First-principles data

Mo4Cr5 (I4/mmm), neutral Mo vacancy, 27-atom cell by SG4 → average DOS within approximately ±0.4 eV of the Fermi level 0.846 states/eV per atom
TiHf2TaSe8 (P2/m), V substituting for Hf (site 1 of 2), 1 in 4 by r2SCAN+D3(BJ)-ATM (remark: doubtful: it includes the strain energy of another functional's geometry) → energy of substitution 2.2 eV
monoclinic Sr2FeNbO6 (P21/c, monoclinic), neutral vacancy on the Nb sublattice (VNb), 40-atom supercell, elemental reference states by HSE06 (remark: not the ground state; doubtful: it includes the strain energy of another functional's geometry) → E_form 16.1 eV
FeNiB (Pnma), Ga substituting for B, 25% Ga by HSE06 → average DOS within approximately ±0.4 eV of the Fermi level 0.215 states/eV per atom, spin polarization P close to the Fermi level -31.21 %, total magnetic moment per cell 11.86 μ_B, largest on-site spin moment 3.133 μ_B
trigonal Y2ZrRh3 (P-3m1, trigonal) by PBEsol → ΔH_f -0.8 eV per atom
tetragonal RhPdZnGa (P4mm, tetragonal), (110) slab, 12.9 Å thick by LDA (remark: doubtful: it includes the strain energy of another functional's geometry) → E_surf 1.6 J/m²
tetragonal MgZr4Cu (P4/mmm, tetragonal) by PBEsol → lowest zone-center optical phonon frequency (negative if imaginary) 71.27 1/cm
Nb3MnSe6 (P6322), S substituting for Se, 1 in 24 by HSE06 → average DOS within approximately ±0.4 eV of the Fermi level 0.303 states/eV per atom, spin polarization P close to the Fermi level 40.82 %, total magnetic moment per cell 17.22 μ_B, largest on-site spin moment 4.500 μ_B
monoclinic HfZrTaSi6 (P2, monoclinic) by HISS → average DOS within approximately ±0.4 eV of the Fermi level 0.206 states/eV per atom
hexagonal perovskite Ba3LaRu2O9, neutral O interstitial (O(i)), 30-atom supercell, elemental reference states by r²SCAN → E_form 0.7 eV
tetragonal WO3 (P4/ncc, tetragonal), Pd substituting for W (PdW), substitution level 1/8 by HSE06 (remark: doubtful: it includes the strain energy of another functional's geometry) → energy of substitution 12.2 eV
Cu3AsS4 (P-43m), Mg substituting for As, 1 in 4 by PET-MAD-S 1.6 (machine-learned potential) → energy of substitution -2.4 eV
tetragonal Ti5Pd (P4/mmm, tetragonal), neutral Ti-on-Pd antisite defect (TiPd), 24-atom simulation cell by PBEsol → average DOS within approximately ±0.4 eV of the Fermi level 1.499 states/eV per atom
tetragonal VW2Ge3Si3 (I4mm, tetragonal) by WC (remark: doubtful: it includes the strain energy of another functional's geometry) → ΔH_f -0.2 eV per atom
monoclinic Y3Ir7B2 (C2/m, monoclinic), neutral vacancy on the Ir sublattice (VIr) (6-fold site), 36-atom simulation cell by r²SCAN → average DOS within approximately ±0.4 eV of the Fermi level 0.672 states/eV per atom
HfPdTe4 (P-3m1) by rVV10 (remark: doubtful) → average DOS within approximately ±0.4 eV of the Fermi level 0.447 states/eV per atom